DFT results

When the band of the O-H stretch of OH bonded to Zr (one mode per cell) at the reacting site after the step Zr-O-H* + HfCl4 → Zr-O-HfCl3* + HCl (earlier: ZrCl4 binds at O-H and loses Cl as HCl, then H2O replaces the grafted group's Cl with OH, releasing HCl (three times)) on α-cristobalite SiO2(101) surface with 4.9 single silanol groups per nm² (A_cell = 1.6 nm²) is calculated with rev-vdW-DF2 (remark: such values missed their lab check in r2SCAN+rVV10; the product may have lower forms), the harmonic vibrational wavenumber ν̃ is 3720 cm⁻¹.